Simulation summary

With r²SCAN on r²SCAN+rVV10 geometries, we obtain for a surface Zr atom (bonded to 6 O, and to N of the adsorbate; 1.4 Å below the adsorbate-free surface's top heavy atom) beside intact adsorbed Zr(NMe2)4 on hydroxylated monoclinic ZrO2(-111), with 4.5 bridging OH per nm² (coverage 0.75 per nm²) (remark: a bond of the surface opens) a Bader charge of Zr (ground state) of 2.65 e and a Bader charge of Zr (with the core hole, counting its charge) of 2.67 e. Calculations on a Zr atom (in C6H16N2Zr; bonded to 2 N, and to 2 O of the surface) of the adsorbed product of the step O-H* + O-Zr(NEtMe)3* → (O)2Zr(NEtMe)2* + HNEtMe (earlier: Zr(NEtMe)4 binds at O-H and loses NEtMe as HNEtMe) on amorphous InGaZnO4 surface with OH at an areal density of 6.9 nm⁻² (coverage 0.86 per nm²) with r²SCAN on r²SCAN+rVV10 geometries (remark: one small patch, and a learned potential made the glass; the surface is metastable, as it has a lower form; the product may have lower forms) yield a Bader charge of Zr (ground state) of 2.44 e, a Bader charge of Zr (with the core hole, counting its charge) of 2.41 e and an adsorbate's gain of Bader electrons with the core hole (which overstates the charge transfer) of 0.43.